Computed values

According to r²SCAN, a Ga atom (bonded to 6 O at 1.88 to 2.34 Å) in amorphous phase of InGaZnO4 (270 K/ps quench) (melt-quench model no. 4, without defects) (remark: such values missed their lab check; a learned potential made the glass; the sign means little, as η is near 1) has a ⁷¹Ga QCC (C_Q) of 24.5 MHz and an EFG asymmetry parameter η of 0.96.